Computed values

Calculations on VCu3P2 (space group Pmc21) with r2SCAN+rVV10 yield a density of 6.41 g/cm3, a ΔE vs. competing phases of 146 meV atom⁻¹, a cohesive energy of the solid of 4.29 eV/atom and a DOS(E_F) of 0.28 per eV per atom.